DFT results

Formula; Case; Functional; Remark; Result
a-In-Zn-O (cation ratio In:Zn = 1:3); "Zn atom (bonded to 4 O; 3.19 Å from the defect) at interstitial H (charge -1; as H on metal; nearest metals Zn at 1.6 Å, Zn at 1.7 Å, Zn at 2.7 Å, In at 2.9 Å and Zn at 3.2 Å)"; DFT-r2SCAN; "not checked against measurements; a learned potential made the glass; usually not the lowest form at this charge; includes a lasting rearrangement of the glass; without the cell's charged background, about 0.2 eV higher per unit of positive charge; with the core hole its sign may differ"; "initial-state Zn 1s core-level binding energy shift relative to the Zn average in the defect-free film -0.09 eV; defect-induced initial-state shift in the Zn 1s binding energy of the same atom -0.03 eV"
a-Ga-Zn-O (cation ratio Ga:Zn = 2:1); "O atom (neighbours Ga at 1.81 Å (which has 4 O), Ga at 1.90 Å (3 O), Zn at 1.90 Å (4 O); 2.82 Å from the defect) at an O vacancy holding one H (charge -1; as H on metal; the missing O was bonded to 2 Ga and 1 Zn; nearest metals Ga at 1.6 Å, Zn at 1.8 Å, Ga at 3.1 Å, Zn at 3.4 Å and Ga at 3.5 Å)"; r2SCAN ΔSCF; "not checked against measurements; a learned potential made the glass; metals trap two of the electrons; without the cell's charged background, about 0.2 eV higher per unit of positive charge"; O 1s chemical shift in binding energy, referenced to the average of all O sites in the defect-free film -0.64 eV
gaseous Te(NH2)(NHtBu); name: amido(tert-butylamido)tellurium; ωB97X-D3(BJ); -; E_ZPE 4.491 eV
clean (110) surface of molybdenum; F atom (bonded to Si, and to Mo of the surface) of intact adsorbed SiMe3F, surface concentration Γ = 0.89 nm⁻²; r2SCAN ΔSCF on r2SCAN+rVV10 geometries; "its lab check passed, but had no case like this; at best metastable, as a reacted form is lower"; BE(F 1s) relative to the Fermi edge with single-line experimental calibration 686.59 eV
F diffusion along the coincidence interface of Mo(110) with Si-terminated 3C-SiC(111); matched at 6:5 surface cells, rotated by 19.5°, SiC strained by 2.3% and 0.2%; DFT-r2SCAN; "this method missed its lab check; an idealized interface"; solute segregation energy from the preferred site in bulk molybdenum (negative for binding) -2.75 eV
first transition state in the wet etching of InN by F⁻(aq), modeled as In-N bond breaking in the InCl2(H2O)-NHIn(OH)2(H2O) cluster; "3 further explicit waters, etchant at 1 mol/L, a path on which the metal first binds the new group; at this point: In-F forms"; B3LYP-D4/C-PCM; -; "internuclear distance of the scissile In–N bond to the leaving group 2.183 Å; imaginary frequency (absolute value) 70 cm-1; interatomic distance r(In-F) for the developing bond 2.847 Å; entering group–reaction centre–leaving group angle 73 degrees"
SiF3CH3 on a NiSi(010) surface terminated by both Ni and Si atoms (indexed with b < a < c); -; rev-vdW-DF2; this method missed its lab check on binding energies; "adsorption free energy in the harmonic approximation at 200 °C and 10 Pa 0.86 eV; adsorption free energy in the harmonic approximation at 300 °C and 10 Pa 1.08 eV; adsorption free energy in the harmonic approximation at 400 °C and 10 Pa 1.30 eV"
a-In-Zn-O (cation ratio In:Zn = 5:1); "H atom (of a hydroxyl; nearest O at 0.988 and 1.88 Å; its O has In at 2.23 Å (which has 5 O), In at 2.23 Å (5 O), In at 2.27 Å (6 O)) at interstitial H (charge +1; as a hydroxyl; nearest metals In at 2.6 Å, In at 2.8 Å, In at 2.9 Å, In at 2.9 Å and In at 3.1 Å)"; HSE06 on r2SCAN geometries; "such values missed their lab check, which had only other elements; a learned potential made the glass"; "²H quadrupole coupling constant C_Q 0.228 MHz; η_Q 0.02"
non-crystalline In2O3; "O atom (bonded to 3 In; 2.86 Å from the defect) at interstitial H (charge -1; as a hydroxyl; nearest metals In at 2.6 Å, In at 2.7 Å, In at 2.8 Å, In at 2.8 Å and In at 2.9 Å)"; DFT-r2SCAN; "such values missed their lab check; a learned potential made the glass; metals trap two of the electrons, and in HSE06 such forms are almost never as stable as charge +1; includes a lasting rearrangement of the glass"; "¹⁷O C_Q 2.35 MHz; η_Q 0.64"
a-InGaZnO (In:Ga:Zn = 10:1:1); "In atom (with a share of the trapped electrons; neighbours O at 2.09, 2.20, 2.31 and 2.32 Å; nearest metal In at 2.89 Å; 2.71 Å from the defect) at interstitial H (charge -1; as a hydroxyl; nearest metals Ga at 2.5 Å, In at 2.7 Å, In at 2.9 Å, In at 2.9 Å and In at 2.9 Å)"; HSE06 ΔSCF on r2SCAN geometries; "not checked against measurements; a learned potential made the glass; metals trap two of the electrons, and in HSE06 such forms are almost never as stable as charge +1; without the cell's charged background, about 0.2 eV higher per unit of positive charge"; In 3d chemical shift in binding energy, referenced to the average of all In sites in the defect-free film -0.35 eV
single germanium vacancy near the boundary between SiO2 and (110) Si0.75Ge0.25 pseudomorphically strained to silicon; 2.8 Å deep in Si0.75Ge0.25, measured from interface 1, 4-fold coordinated by Si; DFT-HSE06; "one site in one model; the defect moves or rebonds away from this site; its rebonding leaves an atom further out short of a bond; not converged with the cell's size; this method missed its lab check"; "E_t − E_v (-1/-3), Si0.75Ge0.25 0.73 eV; trap level (-1/-3) below E_C of Si0.75Ge0.25 0.16 eV; thermodynamic charge-state transition energy (-1/-3) measured from the valence band top of amorphous SiO2 4.55 eV; conduction band minimum of amorphous SiO2 minus the (-1/-3) charge transition level 2.92 eV"
2H-AlN; Mg–Zr defect pair (MgAl–ZrAl), charge -1, spin 1/2, about Cs symmetry, nucleus: Al with 4 N at 1.86 to 1.91 Å, 3.3 Å from the atom with the most spin, mean of 2 alike; DD-PBE0 on HSE06 geometries; the isotropic part lacks core polarization; "isotropic ²⁷Al HFCC 11.5 MHz; b(²⁷Al) = (A_∥ − A_iso)/2 1.22 MHz"
β-Si3N4(0001) with 6.0 NH2 and 6.0 NH per nm²; band of the rock of CH3 bonded to O (4 modes per cell) at the reacting site after the step N-H* + Si(nPr)(OMe)3 → N-Si(nPr)(OMe)2* + MeOH, 1.5 nm² cell; DFT-PBEsol; "such values missed their lab check in r2SCAN+rVV10; the product may have lower forms"; harmonic vibrational frequency (intensity-weighted average) 1155 cm-1
O3 adsorbed on fluorinated α-Al2O3(1-102), with 8.2 terminal F and 8.2 bridging F per nm²; coverage 0.82 per nm², intact; RPBE-D3//r2SCAN+rVV10; "not checked against measurements; the surface is metastable, as it has a lower form; a bond of the surface opens"; E_slab+ads − E_slab − E_ads,free -0.61 eV
Cu(Me-amd) adsorbed on Cu(111); Me-amd: N,N'-dimethylacetamidinate; detailed balance with unit sticking on rev-vdW-DF2; this method missed its lab check on binding energies; log10 k_des(400 °C) in s⁻¹ -2.5
a-In-Ga-O (cation ratio In:Ga = 3:1); "Ga atom (bonded to 4 O; 3.65 Å from the defect) at an O vacancy holding one H (charge -1; as H on metal; the missing O was bonded to 2 In and 2 Ga; nearest metals Ga at 1.8 Å, In at 2.3 Å, In at 2.6 Å, Ga at 3.4 Å and Ga at 3.5 Å)"; DFT-r2SCAN; "not checked against measurements; a learned potential made the glass; the structure isn't a minimum in HSE06; it may ionize in a larger cell; metals trap two of the electrons, and in HSE06 such forms are almost never as stable as charge +1; includes a lasting rearrangement of the glass; without the cell's charged background, about 0.2 eV higher per unit of positive charge; with the core hole its sign may differ"; "initial-state Ga 1s core-level binding energy shift relative to the Ga average in the defect-free film 0.23 eV; defect-induced initial-state shift in the Ga 1s binding energy of the same atom 0.30 eV"